1. Ni6FeMn2 (C2/m): r2SCAN density ρ 8.346 g/cc, average nearest-neighbor distance ⟨dNN⟩ 2.443 Å, lattice parameter along the a axis 7.730 Å, unit-cell parameter b 3.679 Å, lattice constant c 7.478 Å, interaxial angle β in the conventional cell 104.3 deg